Computed values

Task: estimate the r²SCAN molecular dynamics result for the recoil ejection of S from the surface of pristine Cu(110) after an uptake of 5.6 S atoms nm⁻² (kick along the outward normal to the S atom, which has 5 S-Cu bonds to the surface and is outermost, 0.72 nm² cell at 0 K) (remark: this method missed its lab check on differences between elements' cohesive energies; from the kinematics of one elastic head-on hit from behind, so not a sputtering threshold).
Answer: kinematic minimum of the He ion energy for producing the threshold recoil 13.2 eV, kinematic minimum of the Ne ion energy for producing the threshold recoil 5.48 eV, kinematic minimum of the Ar ion energy for producing the threshold recoil 5.26 eV, kinematic minimum of the Kr ion energy for producing the threshold recoil 6.49 eV, kinematic minimum of the Xe ion energy for producing the threshold recoil 8.24 eV and electron energy at which the maximum energy transfer T_max equals the threshold recoil energy 71.0 keV

Task: estimate the r²SCAN+rVV10 result for the band of the O-H stretch of hydrogen-bonded OH bonded to two Hf (the lower in wavenumber of 2 such; one mode per cell) at the reacting site after the step O-HfCl3* + H2O → O-HfCl2(OH)* + HCl (earlier: HfCl4 binds at O-H and loses Cl as HCl) on a-HfO2 surface at a coverage of 6.7 OH/nm² (1.2 nm² cell) (remark: such values missed their lab check in r2SCAN+rVV10; one small patch, and a learned potential made the glass; the product may have lower forms).
Answer: ω_harm 2587 cm⁻¹ and harmonic frequency ω of the deuterated analog (D for H) 1890 cm⁻¹

Task: estimate the ωB97M-V/SMD//B3LYP-D4 result for the aqueous cleavage of the Si-H bond of SiH(GeH3)2-H (a cluster model of SiGe) by HF with H3O⁺ (3 further explicit waters, etchant at 1 mol/L, its parts already together, direct path with no adduct) (remark: this method missed its lab check).
Answer: Gibbs free energy of activation ΔG‡ at 25 °C for the greatest climb from the reactants or any previously reached minimum 100.6 kJ/mol and log10 of the Eyring rate constant per bond (s⁻¹) at 25 °C and 1 M preassociated etchant -4.8

Task: estimate the DFT (r2SCAN) result for RhAl [Pm-3m] (in shear on (110) along [001], other stresses relaxed) (remark: not checked against measurements; approximate; only a few wavevectors were tested).
Answer: true stress at the onset of the first instability (soft phonon mode) 17.1 GPa and engineering shear strain at the onset of instability 20.9 %

Task: estimate the harmonic transition-state theory on r²SCAN+rVV10//rev-vdW-DF2 result for the surface step Cu(P(CH3)3)* → Cu* + P(CH3)3* on the Al/Cu-terminated η2-CuAl(001) surface (axes b < c < a) (remark: the same calculation in rev-vdW-DF2 missed its lab check on barriers).
Answer: log10(k_f/s⁻¹) at 200 °C 2.1, log10(k_f/s⁻¹) at 300 °C 4.0, log10(k_f/s⁻¹) at 400 °C 5.2 and log₁₀(k_−1/s⁻¹), reverse step, per site with θ = 1 for each reacting adsorbate, T = 300 °C 8.2

Task: estimate the HSE06 at r²SCAN's lattice result for the complex formed by a scandium atom occupying a gallium lattice site and a nitrogen self-interstitial in wurtzite GaN (charge -1, C1 symmetry, local vibrational mode: the 3rd highest of 5) (remark: the structure may be metastable in r2SCAN; may lie within the host's longitudinal optical band).
Answer: harmonic vibrational wavenumber 772 cm⁻¹

Task: estimate the LAK on r²SCAN geometries result for a Zn atom (bonded to 4 O; 3.04 Å from the defect) at interstitial H (charge -1; as H on metal; nearest metals In at 2.0 Å, In at 2.0 Å, Zn at 2.6 Å, Zn at 3.0 Å and Ga at 3.2 Å) in amorphous InGaZnO_x (In/Ga/Zn molar ratio 5/1/3) (remark: such values missed their lab check; a learned potential made the glass; usually not the lowest form at this charge).
Answer: ⁶⁷Zn quadrupole coupling constant (C_Q) -16.4 MHz

Q: What does r²SCAN on HSE06 geometries give for Sc on Si's site in 3C-SiC [F-43m] (3C polytype, charge 0, spin 1/2, about C3v symmetry, nucleus: C with 4 Si at 1.88 to 1.89 Å, 2.82 Å from the atom with the most spin, mean of 3 alike)?
A: The local spin population from Voronoi analysis is 0.059 electrons.

Task: estimate the r²SCAN+rVV10 result for a chromium atom occupying a molybdenum lattice site in 2H-MoTe2 (remark: this charge state isn't settled).
Answer: shortest Cr–Te bond length, q = 0 2.65 Å, off-center displacement of Cr (charge state 0) 0.12 Å, shortest Cr–Te bond length, q = -1 2.66 Å and off-center displacement of Cr (charge state -1) 0.02 Å

Task: estimate the r²SCAN+rVV10 result for a surface O atom (bonded to H and 3 Y; 0.2 Å above the adsorbate-free surface's top heavy atom) beside reacted acetylacetone (enol) (split into C5H7O2 (on Y) and H (on O)) on C-type (bixbyite) Y2O3(111) without adsorbates (coverage 0.52 per nm²) (remark: other products may be lower).
Answer: length of the O–H bond 0.96 Å, shortest O–Y bond length 2.39 Å and distance from O to its farthest bonded Y neighbor 2.41 Å

Task: estimate the r²SCAN+rVV10 result for a single Bi adatom on Si(111), with one CH3 on each top Si atom (unreacted with the surface) (remark: this method missed its lab check).
Answer: energy required to remove the adatom from the surface to vacuum as a free atom 0.16 eV

Task: estimate the PBEsol ΔSCF on r²SCAN+rVV10 geometries result for a Br atom (in Br3Ti; bonded to Ti) of reacted TiBr4 (split into Br3Ti (on Ir and O) and Br (on Ir)) on Ir(111) surface with a 1/4 ML (2×2) oxygen overlayer in fcc hollow sites (coverage 0.98 per nm²) (remark: its lab check passed, but had no case like this; other products may be lower).
Answer: binding energy of the Br 3d5/2 photoemission line (zero at the Fermi level, calibrated using one measured line) 68.07 eV

Q: What does PBEsol on HSE06 geometries give for the complex formed by a hafnium atom occupying a lanthanum lattice site and a vacant lanthanum site in hexagonal La2O3 (charge -3, spin 1/2, about C1 symmetry, nucleus: La with 7 O at 2.32 to 2.90 Å, 3.75 Å from the atom with the most spin) (remark: not fully relaxed; probably depends on the cell's size; the isotropic part lacks core polarization)?
A: The A_iso(¹³⁹La) is 40.3 MHz and the anisotropic HF constant b of ¹³⁹La (defined by A∥ = a + 2b) is 5.59 MHz.

Q: What does r²SCAN+rVV10 give for one Br atom on free-standing monolayer h-BN with a six-atom hole (one ring) whose 6 rim atoms each carry one H (remark: barely checked against measurements)?
A: The binding energy E_b at the lowest-energy site (with respect to the isolated atom, positive for binding) is 0.61 eV, the deepest-site binding energy relative to ½ Br2 (negative if favourable) is 0.54 eV and the energy of the deepest site relative to adsorption on the pristine sheet is -0.09 eV.

Q: What does LAK on r²SCAN geometries give for an O atom (bonded to 1 In, 1 Ga and 2 Zn at 1.87 to 2.57 Å) in amorphous InGaZnO_x (In/Ga/Zn molar ratio 2/1/2) (defect-free, quenched sample 6) (remark: such values missed their lab check; a learned potential made the glass)?
A: The nuclear quadrupole coupling constant C_Q of ¹⁷O is -2.66 MHz.

Q: What does harmonic transition-state theory on r²SCAN+rVV10//rev-vdW-DF2 give for CH2NH2* → CH2* + NH2* on Si-terminated Mo5Si3(110) (remark: the same calculation in rev-vdW-DF2 missed its lab check on barriers)?
A: The log10(k_f/s⁻¹) at 200 °C is 2.1, the log10(k_f/s⁻¹) at 300 °C is 4.0, the log10(k_f/s⁻¹) at 400 °C is 5.4 and the log₁₀(k_−1/s⁻¹), reverse step, per site with θ = 1 for each reacting adsorbate, T = 300 °C is -5.6.

Q: What does PBE0-D3(BJ)/SMD//B3LYP-D4 give for aqueous Si-Si bond oxidation by H2O2 with added NH3 in the SiH2F-SiH3 cluster used to model silicon (3 further explicit waters, etchant at 1 mol/L, its parts already together, multistep oxidation) (remark: this method missed its lab check)?
A: The Gibbs free energy of association of the separated reactants into the reactant complex at 25 °C is 22.3 kJ/mol, the ΔG(separated reactants → TS1) for Si-O formation with 2 H transfers at 25 °C is 23.8 kJ/mol, the ΔG_IM relative to the sum of the isolated reactants (adduct intermediate, T = 25 °C) is 1.5 kJ/mol, the G_rel of TS2 (Si–O formation + Si–Si scission + O–O scission + H transfer, 25 °C, zero at isolated reactants) is 21.9 kJ/mol and the product-complex free energy at 25 °C, referenced to the free reactants is -499.7 kJ/mol.

Q: What does r²SCAN on r²SCAN+rVV10 geometries give for a surface N atom (bonded to H and Si, and to Sb of the adsorbate; accepting an H bond from N, donating an H bond to N; level with the adsorbate-free surface's top heavy atom) beside the adsorbed product of the step N-H* + SbCl3 → N-SbCl2* + HCl on β-Si3N4(0001) with 6.0 NH2 and 6.0 NH per nm² (coverage 0.67 per nm²) (remark: the product may have lower forms; less sure, as electrons probably drifted into a level that the hole pulls down)?
A: The N Bader charge (core-hole state, incl. hole charge) is -1.47 e.

Q: What does r²SCAN on r²SCAN+rVV10 geometries give for a surface Ni atom (bonded to H and 4 Si, and to Si of the adsorbate; 0.1 Å above the adsorbate-free surface's top heavy atom) beside intact adsorbed SiH2(NHtBu)2 on bare NiSi(010), in the setting Pnma, whose b is the shortest axis (coverage 0.44 per nm²) (remark: the thin slab distorts; the surface is metastable, as it has a lower form)?
A: The ground-state QTAIM charge of Ni is -0.45 e and the Ni Bader charge (core-hole state, incl. hole charge) is -0.06 e.

Task: estimate the RPBE ΔSCF on r²SCAN+rVV10 geometries result for a surface Pt atom (bonded to 9 Pt, and to Zn of the adsorbate; level with the adsorbate-free surface's top heavy atom; one of 3 alike) beside the adsorbed product of the step ZnEt* → Zn* + Et* (earlier: ZnEt2 dissociates at its bond to Et) on bare Pt(111) surface (coverage 0.94 per nm²) (remark: its lab check passed, but had no case like this; the program warned about the relaxation's electronic state; the product may have lower forms).
Answer: binding energy of the Pt 4f7/2 photoemission line (zero at the Fermi level, calibrated using one measured line) 70.91 eV and Pt 4f7/2 BE shift from the substrate signal -0.16 eV

Task: estimate the LC-ωPBE-D3(BJ)/SMD//B3LYP-D4 result for Ge–H bond cleavage by H2O in the Ge(GeH3)(SiH3)2–H cluster model of SiGe in aqueous solution (3 further explicit waters, in pure water, direct path with no adduct) (remark: this method missed its lab check; ωB97M-V's barriers for Ge and SiGe are far above those from measured etch rates).
Answer: Gibbs free energy of activation ΔG‡ at 25 °C for the greatest climb from the reactants or any previously reached minimum 197.0 kJ/mol and log10 k (Eyring, per bond, k in s⁻¹, 25 °C, pure water) -21.7

Task: estimate the harmonic transition-state theory on RPBE//rev-vdW-DF2 result for the bond-breaking step N2O* → NO* + nitrogen adatom on molybdenum (110) with a preadsorbed (CH3)3CN density of 2.9 nm⁻² (1.75 nm² cell).
Answer: log₁₀(k_−1/s⁻¹), reverse step, per site with θ = 1 for each reacting adsorbate, T = 300 °C -7.5 and log10 of the probability of reaction per impinging gas molecule at 300 °C, provided the layer does not block it 0.0

Task: estimate the optB86b-vdW on r²SCAN geometries result for Ti impurity in Si2Zr [#63] (rich limits set by the pure elements or spontaneous vacancies, ignoring other compounds) (remark: the same calculation in r2SCAN missed its lab check).
Answer: equilibrium activation energy Q for diffusion via Zr vacancies in the Zr-rich limit, measured from its lowest-energy site 9.22 eV and equilibrium activation energy for diffusion by the Zr vacancy mechanism, relative to its most stable site (Si-rich limit) 6.27 eV

Task: estimate the r²SCAN+rVV10 result for a vanadium atom occupying a magnesium lattice site in ordered Mg0.5Zn0.5Se [#115] (an ordered alloy).
Answer: unpaired-electron count n_unp at a net charge of +2 1, unpaired-electron count n_unp at a net charge of +1 2, unpaired-electron count n_unp at a net charge of 0 3, m_loc(V), q = +2, PAW-sphere projection 1.21 μB, m_loc(V), q = +1, PAW-sphere projection 1.94 μB and m_loc(V), q = 0, PAW-sphere projection 2.54 μB

Q: What does r²SCAN+rVV10 give for the reaction O-SiMe(NMe2)2* + H2O → O-SiMe(NMe2)(OH)* + HNMe2 (co-reactant's ligand exchange; following O-H* + SiMe(NMe2)3 → O-SiMe(NMe2)2* + HNMe2; the grafted Si is bonded to one O of the surface) on α-cristobalite SiO2(101) slab with 4.9 single Si–OH groups per square nanometer of surface (1.63 nm² cell)?
A: The length of the newly formed Si–O bond in the product is 1.69 Å and the length of the newly formed H–O bond in the product is 0.97 Å.

Task: estimate the B3LYP-D4/C-PCM result for the second transition state of Ge-O bond breaking during aqueous etching of GeO2 with HF (modeled by the Ge(OH)3-OGe(OH)3 cluster) (1 further explicit water, etchant at 1 mol/L, associative path; at this point: H transfer).
Answer: internuclear distance of the scissile Ge–O bond to the leaving group 1.856 Å and magnitude of the imaginary vibrational frequency 466 cm⁻¹

Q: What does r²SCAN ΔSCF give for the complex formed by a silicon atom occupying an aluminum lattice site and a strontium atom occupying a lanthanum lattice site in rhombohedral AlLaO3 [#167] (charge 0, atom: O with 1 Si at 1.81 Å, 1 Al at 2.00 Å, 3 La at 2.53 to 2.69 Å and 1 Sr at 2.86 Å, 1.8 Å from the defect) (remark: such values missed their lab check)?
A: The ΔE_B(O 1s) relative to the perfect crystal is 0.36 eV, the initial-state term of ΔE_B(O 1s) (defective minus perfect crystal) is 0.34 eV and the final-state term of the O 1s CLS (referenced to the defect-free bulk) is 0.02 eV.

Task: estimate the HSE06 on r²SCAN geometries result for an O atom (bonded to 1 In and 2 Ga; 2.88 Å from the defect) at interstitial H (charge -1; as H on metal; nearest metals Ga at 1.8 Å, In at 2.1 Å, In at 2.4 Å, In at 3.3 Å and Ga at 3.5 Å) in amorphous In-Ga oxide (In:Ga = 1:2) (remark: such values missed their lab check; a learned potential made the glass; usually not the lowest form at this charge; includes a lasting rearrangement of the glass).
Answer: nuclear quadrupole coupling constant C_Q of ¹⁷O 3.86 MHz

Q: What does rev-vdW-DF2//r²SCAN+rVV10 give for the etch reaction LaCl3(s) + 3 HCOOH(g) → La(HCOO)3(g) + 3 HCl(g) of bulk LaCl3 [P63/m] (remark: only r2SCAN+rVV10 has a lab check's verdict)?
A: The overall reaction energy per atom removed is 2.80 eV.

Task: estimate the hybrid DFT (HSE06) result for mercury at a substitutional site in C [#227] (charge +1, spin 3/2, about Td symmetry, nucleus: C with 4 C at 1.49 to 1.56 Å, 1.49 Å from the atom with the most spin, mean of 12 alike).
Answer: smallest-magnitude principal value of the ¹³C hyperfine tensor -3.87 MHz, A(¹³C) principal value (second largest in magnitude) -5.53 MHz, largest-magnitude principal value of the ¹³C hyperfine tensor -6.51 MHz and core-polarization contribution to the ¹³C isotropic hyperfine coupling constant 0.06 MHz

Task: estimate the hybrid DFT (HSE06) result for a single Si vacancy in the near-interface region of Si3N4 on (001)-oriented Si (5.4 Å into the Si from interface 1, at a site bonded to 4 Si) (remark: one site in one model).
Answer: total spin magnetic moment (q = +1) 1 μB, minimum Si–Si distance across the vacancy (q = +1) 2.75 Å and max. Hirshfeld spin per atom (Si, q = +1) 0.25 μB

Q: What does rev-vdW-DF2 give for Ru(CO)5 on Ru(0001) with 3.8 preadsorbed CO per nm² (1.59 nm² cell) (remark: this method missed its lab check on clean surfaces; a ligand is bound by another atom than usual; it may split as it lands; an adsorbed state may be short-lived)?
A: The shift in adsorption energy vs. the clean surface (positive if weaker) is 0.30 eV.